According to DFT-r2SCAN, AlIn5N6 (No. 25) has a lowest q = 0 optical phonon frequency ν_opt (minus sign if imaginary) of 67.94 cm⁻¹.
According to DFT-PBEsol, gallium monosulfide (GaS) (No. 194) (NiAs-type starting geometry) has a density of states within about 0.2 eV of the Fermi energy of 0.296 states/eV per atom and an average v_F of 7.633 10⁵ m/s.
At the DFT-PBE level, ordered Hf0.5Zr0.5N (No. 187) shows a density of states within about 0.2 eV of the Fermi energy of 0.253 states/eV per atom.
According to DFT-PBE, lithium iodide (LiI) (No. 186) (ε_biax = +1.2% in the (0001) plane) has a (0001) out-of-plane strain of -1.030 %.